Computed values

Within r2SCAN+rVV10, trigonal Ca$_2$H$_2$O (space group P$\bar{3}$m1, no. 164) is found to have a net magnetic moment of 0.00 μB/atom.

Within PBE, orthorhombic B$_2$LuNi (space group Pnma, no. 62) is found to have a net magnetic moment of 0.00 μB/atom.

rhombohedral Ag$_2$CrO$_4$Sc (space group R$\bar{3}$m, no. 166) was studied in r2SCAN+U (remark: the magnetic order is undecided), where its net magnetic moment equals 0.38 μB/atom.

Within r²SCAN, Ru3NdB2 (space group P6/mmm) (remark: 4f moments left out) is found to have a net magnetic moment of 0.00 μB/atom.

orthorhombic BaIn$_2$ (space group Imma, no. 74) was studied in PBEsol, where its net magnetic moment equals 0.00 μB/atom.

Within r²SCAN, LiSmS2 (space group R-3m) (remark: 4f moments left out) is found to have a net magnetic moment of 0.00 μB/atom.

monoclinic CrO$_4$Tl$_2$ (space group C2/m, no. 12) was studied in PBE, where its net magnetic moment equals 0.00 μB/atom.

Hg2In4Bi3 (space group R-3m) was studied in r²SCAN, where its net magnetic moment equals 0.00 μB/atom.

orthorhombic Fe$_2$PSc$_2$Si (space group Pmc2$_1$, no. 26) was studied in r²SCAN, where its net magnetic moment equals 0.74 μB/atom.

Within r²SCAN, tetragonal Ga$_3$Li$_2$ (space group I4$_1$/amd, no. 141) is found to have a net magnetic moment of 0.00 μB/atom.

Within r2SCAN+rVV10, rhombohedral Na$_3$Ni$_4$Se$_8$ (space group R$\bar{3}$m, no. 166) is found to have a net magnetic moment of 0.20 μB/atom.

Within r2SCAN+rVV10, orthorhombic CoK$_2$Se$_2$ (space group Ibam, no. 72) is found to have a net magnetic moment of 0.00 μB/atom.

Within HSE06, monoclinic Hf$_4$O$_{13}$Ta$_2$ (space group C2, no. 5) is found to have a net magnetic moment of 0.00 μB/atom.

tetragonal As$_2$BeGe (space group I$\bar{4}$2d, no. 122) was studied in HSE06, where its net magnetic moment equals 0.00 μB/atom.

LuPaIr2 (space group P21/c) was studied in r²SCAN, where its net magnetic moment equals 0.00 μB/atom.

Within PBE, hexagonal CaCo$_2$Zn$_3$ (space group P6/mmm, no. 191) is found to have a net magnetic moment of 0.00 μB/atom.

Au2CrF7 (space group C2/m) was studied in r2SCAN+U, where its net magnetic moment equals 0.00 μB/atom.

tetragonal ordered HfSb$_{0.5}$As$_{0.5}$ (space group P$\bar{4}$m2, no. 115) was studied in r²SCAN, where its net magnetic moment equals 0.00 μB/atom.

Within r2SCANh, hexagonal Cd$_3$Cs$_2$KP$_3$ (space group P$\bar{6}$2m, no. 189) is found to have a net magnetic moment of 0.00 μB/atom.

triclinic Au$_3$RbSn$_2$ (space group P$\bar{1}$, no. 2) was studied in r²SCAN, where its net magnetic moment equals 0.00 μB/atom.

Within r²SCAN, orthorhombic Ge$_3$Hf$_7$O$_{20}$ (space group Pban, no. 50) is found to have a net magnetic moment of 0.00 μB/atom.

Ruddlesden-Popper Al$_2$O$_7$Sm$_2$Sr was studied in PBE (remark: 4f moments left out), where its net magnetic moment equals 0.00 μB/atom.

Within r²SCAN, RaBaFe2O5 (space group Immm) is found to have a net magnetic moment of 0.00 μB/atom.

monoclinic Br$_2$Cl$_4$Pd$_3$ (space group C2/m, no. 12) was studied in r²SCAN, where its net magnetic moment equals 0.00 μB/atom.